Computed values

rhombohedral ordered Mg$_{0.5}$Cd$_{0.5}$S$_{0.5}$Te$_{0.5}$(11$\bar{2}$0) [R3m] (6.5 Å film) was studied in DFT (PBEsol), where its γ$_{surf}$ equals 0.4 J m⁻².
Within CHGNet 0.3.0 (machine-learned potential), tetragonal Au4 Cr1(110) [I4/m] (9.2 Å film) is found to have a γ$_{surf}$ of 0.4 J m⁻².